First-principles data

Crystal & System & Method & Remark & Result \\
\hline
chlorine-terminated Si(001)-2×1 surface & reaction C (second layer) + Si (top layer) → C (top layer) + Si (second layer) (direct exchange between the top two layers; the two bonded atoms swap places directly, with no adatom or vacancy to help), 2.36 nm² cell & HSE06-D3(BJ)//r²SCAN+rVV10 & not checked against measurements & reaction barrier 3.22 eV; reverse activation energy from an intermediate 1.92 eV \\
hydroxylated monoclinic HfO2(-111) with 2.3 terminal and 2.3 bridging OH/nm² & reaction O-H* + Hf(NMe2)4 → O-Hf(NMe2)3* + HNMe2 (first ligand exchange), 1.31 nm² cell & r²SCAN+rVV10 & this method missed its lab check on barriers & activation energy from the adsorbed state 0.04 eV; transition-state energy relative to the separated reactants -3.08 eV; ΔE‡_rev (adsorbed products) 0.33 eV \\
hydrogen-terminated Si(001)-2×1 surface & reaction GeCl4(g) + H* → GeCl3* + HCl(g) (exchange with a surface group; the two bonds swap partners) at a surface Si atom, 2.36 nm² cell & HSE06-D3(BJ)//r²SCAN+rVV10 & not checked against measurements & activation energy from the adsorbed state 1.64 eV; transition-state energy relative to the separated reactants 1.16 eV; ΔE‡_rev (adsorbed products) 1.85 eV; effective energy barrier including the desorption step (largest climb from any state to any later state) 1.64 eV \\
α-cristobalite SiO2(101) with a single-silanol surface concentration of 4.9 × 10¹⁴ cm⁻² & reaction O-H* + SiH3(NiPr2) → O-SiH2(NiPr2)* + H2 (first ligand exchange), 1.63 nm² cell & HSE06-D3(BJ)//r²SCAN+rVV10 with a CCSD(T) cluster correction & r2SCAN+rVV10 missed its lab check on barriers & activation energy from the adsorbed state 1.77 eV; transition-state energy relative to the separated reactants 0.89 eV; ΔE‡_rev (adsorbed products → TS) 2.55 eV; overall E_a (max. rise from any state to a later state, incl. desorption) 1.77 eV \\
AlN(0001) with 75% of the top-layer Al atoms terminated by OH and 25% by H2O & etch step *Al + *OH + HF(g) + HF(g) → *Al-F + HF(g) + H2O(g) (HF turning OH into H2O, with a second HF as the proton's relay), 1.00 nm² cell & rev-vdW-DF2//r²SCAN+rVV10 & not checked against measurements; a higher saddle may lie on the way; other bonds change too; the polar slab has an unscreened field; the saddle covers only a later part of the step; the surface is metastable, as it has a lower form & activation energy from the adsorbed state 0.73 eV; transition-state energy relative to the separated reactants -0.86 eV; overall E_a (max. rise from any state to a later one, incl. desorption) 1.21 eV \\
bare Cu(100) & etch step CCl4(g) → CCl3 (on 4 Cu) + Cl (on 4 Cu), where the CCl3 is held only through its Cl, with no bond from its C to the surface (CCl4 breaking its C-Cl bond), 1.01 nm² cell & r²SCAN+rVV10 & not checked against measurements; no saddle was found & activation barrier relative to the initial state 0.00 eV \\
β-Si3N4(0001) surface with OH and NH densities of 6.0 and 6.0 nm⁻², respectively & reaction OH* + AcOH → OAc* + H2O (AcOH = acetic acid), 1.50 nm² cell & ωB97M-V//r²SCAN+rVV10 & r2SCAN+rVV10 missed its lab check on barriers; the slab has a lower form & activation barrier from the adsorbed state 1.97 eV; transition-state energy relative to the separated reactants 1.16 eV \\
amorphous Al2O3 with 7.2 OH per nm² & reaction SiMe3Cl → SiC3H9* + Cl* (SiMe3Cl = chlorotrimethylsilane), 1.11 nm² cell & HSE06-D3(BJ)//r²SCAN+rVV10 & r2SCAN+rVV10 missed its lab check on barriers; one patch of a glass that a learned potential made; the slab has a lower form & activation barrier from the adsorbed state 0.82 eV; transition-state energy relative to the separated reactants -0.03 eV \\
a-Y2Si2O7 & reaction Si-O + H2O → Si-OH + H-O of one molecule with one Si-O bond, at the bond with the lowest transition state found & r²SCAN+rVV10 & barely checked against measurements; a learned potential made the glass; probably about 0.2 eV too low, to judge by coupled cluster on molecules; the search is unsure in glasses with a metal; the molecule may have easier ways to react; the attacked bond doesn't fully break; a higher saddle may lie on the way; includes the molecule's move from another atom, where it may react more easily & activation barrier ΔE‡ referenced to the molecule's most stable precursor state at the bond 1.07 eV \\
Ge(100) (2×1) reconstructed surface with every dimer atom capped by one H & reaction Ge2H6 → GeH2(GeH3)* + H*, 1.28 nm² cell & optB88-vdW//r²SCAN+rVV10 & r2SCAN+rVV10 missed its lab check on barriers & activation barrier from the adsorbed state 1.65 eV; transition-state energy relative to the separated reactants 1.18 eV \\
clean (001) surface of silicon with 2×1 periodicity & reaction SiH3Cl(g) → SiH2Cl* + H* (dissociative adsorption; SiH2Cl goes to the Ge atom and H to the Si atom) at the two atoms of one dimer (bare Si and bare Ge), 2.36 nm² cell & rev-vdW-DF2//r²SCAN+rVV10 & r2SCAN+rVV10 missed its lab check on barriers & activation energy from the adsorbed state 0.34 eV; transition-state energy relative to the separated reactants -0.09 eV; reverse activation energy 1.68 eV \\
bare (0001) face of ruthenium & reaction WF6 → WF5* + F*, 1.01 nm² cell & rev-vdW-DF2//r²SCAN+rVV10 & r2SCAN+rVV10 missed its lab check on barriers; a higher saddle may lie on the way & activation barrier from the adsorbed state 0.08 eV; transition-state energy relative to the separated reactants -0.54 eV \\
bare TiN(100) surface & reaction Ru(dmbd)(CO)3 → Ru(CO)3* + dmbd* (Ru(dmbd)(CO)3 = tricarbonyl(2,3-dimethylbutadiene)ruthenium), 1.16 nm² cell & r²SCAN+rVV10 & this method missed its lab check on barriers; from a constrained structure, not a true saddle & activation barrier from the adsorbed state 0.73 eV; transition-state energy relative to the separated reactants -1.06 eV \\
clean (001) surface of germanium with 2×1 periodicity & reaction BH3(g) → BH2* + H* (dissociative adsorption; BH2 goes to the B atom and H to the Ge atom) at the two atoms of one dimer (bare Ge and bare B), 2.56 nm² cell & HSE06-D3(BJ)//r²SCAN+rVV10 & r2SCAN+rVV10 missed its lab check on barriers; a higher saddle may lie on the way; a lower path may exist; the saddle covers only a later part of the step & activation energy from the adsorbed state 0.56 eV; transition-state energy relative to the separated reactants -1.56 eV; reverse activation energy 0.12 eV \\
otherwise uncovered (11-20) surface of GaN & reaction CH3* + H* → CH4(g) (recombinative desorption) at two bonded surface atoms (Ga-CH3 and N-H), 1.14 nm² cell & HSE06-D3(BJ)//r²SCAN+rVV10 & r2SCAN+rVV10 missed its lab check on barriers & reaction barrier 2.13 eV; ΔE‡_rev (adsorbed products) 1.41 eV \\
hydroxylated anatase TiO2(001), OH_t density = 4.7 nm⁻² (t = terminal) & reaction O-H* + HfCl4 → O-HfCl3* + HCl (first ligand exchange), 1.28 nm² cell & RPBE//r²SCAN+rVV10 & r2SCAN+rVV10 missed its lab check on barriers; a lower path may exist & activation energy from the adsorbed state 0.27 eV; transition-state energy relative to the separated reactants 0.78 eV; ΔE‡_rev (adsorbed products) 0.52 eV; effective energy barrier including the desorption step (largest climb from any state to any later state) 0.78 eV \\
bare (110) face of tungsten & reaction [C2H3O2]* + MoF6 → F* + [C2H3O2]MoF5* at a full inhibitor layer of acetic acid (bound by AcOH → C2H3O2* + ½ H2; 7.4 per nm²), less one molecule per cell,, 1.48 nm² cell & r²SCAN+rVV10 & not checked against measurements; from a constrained structure, not a true saddle; its electronic state is in doubt; the adsorbed precursor is ionized, so this holds only at about one per cell & activation barrier from the adsorbed state 2.68 eV \\
non-crystalline Ta2O5 with 4.7 surface OH groups per square nanometer & reaction O-H* + RuO4 → O-RuO3(OH)*, 1.27 nm² cell & optB88-vdW//r²SCAN+rVV10 & r2SCAN+rVV10 missed its lab check on barriers; a lower path may exist; one patch of a glass that a learned potential made; the slab has a lower form & activation barrier from the adsorbed state 1.46 eV; transition-state energy relative to the separated reactants 0.73 eV \\
cobalt (0001) with 100% of its fcc hollows filled by adsorbed H & reaction SiMe3(NMe2) → SiMe3* + NMe2* (with further changes of bonds; SiMe3(NMe2) = (dimethylamino)trimethylsilane), 0.84 nm² cell & r²SCAN+rVV10 & this method missed its lab check on barriers & activation barrier from the adsorbed state 2.42 eV; transition-state energy relative to the separated reactants 1.78 eV \\
Cu2O(100) surface bearing 5.6 bridging OH groups per nm², representing the native oxide of copper & reaction O-H* + HfCp2Cl2 → O-Hf(C5H5)2Cl* + HCl (HfCp2Cl2 = dichlorobis(cyclopentadienyl)hafnium), 1.43 nm² cell & optB88-vdW//r²SCAN+rVV10 & r2SCAN+rVV10 missed its lab check on barriers & activation barrier from the adsorbed state 0.62 eV; transition-state energy relative to the separated reactants -0.57 eV \\
CaF2(111) & ligand transfer F* + SiCl4 → Cl* + SiFCl3, which hands Cl to a top Ca atom (originally bonded to 7 F), 1.52 nm² cell & r²SCAN+rVV10 & this method missed its lab check on barriers & activation energy from the adsorbed state 0.36 eV; transition-state energy relative to the separated reactants -0.15 eV; reverse activation energy from an intermediate 1.09 eV; overall activation barrier including product desorption (maximum energy increase from any state to a subsequent one) 0.52 eV \\
bare Al(111) & reaction HfCl4 → HfCl3* + Cl* (dissociative adsorption), 1.10 nm² cell & RPBE//r²SCAN+rVV10 & r2SCAN+rVV10 missed its lab check on barriers & activation energy from the adsorbed state 0.21 eV; transition-state energy relative to the separated reactants 0.52 eV; reverse activation energy 0.09 eV; overall kinetic barrier (largest cumulative energy climb between any state and a later one) 0.52 eV \\
hydroxylated monoclinic ZrO2(-111), with 4.5 bridging OH per nm² & reaction Ru(PhEt)(Et-chd) → Ru(PhEt)* + Et-chd (Ru(PhEt)(Et-chd) = (1-ethyl-1,4-cyclohexadiene)(ethylbenzene)ruthenium), 1.33 nm² cell & HSE06-D3(BJ)//r²SCAN+rVV10 & r2SCAN+rVV10 missed its lab check on barriers; a lower path may exist; a structure isn't fully relaxed & activation barrier from the adsorbed state 2.00 eV; transition-state energy relative to the separated reactants 0.65 eV \\
a-MoO3 with 4.1 OH/nm² (Mo native oxide model) & reaction O-H* + HfCpCl3 → O-HfCl3* + CpH (HfCpCl3 = trichloro(cyclopentadienyl)hafnium), 1.46 nm² cell & HSE06-D3(BJ)//r²SCAN+rVV10 & r2SCAN+rVV10 missed its lab check on barriers; one patch of a glass that a learned potential made & activation barrier from the adsorbed state 1.38 eV; transition-state energy relative to the separated reactants 0.50 eV \\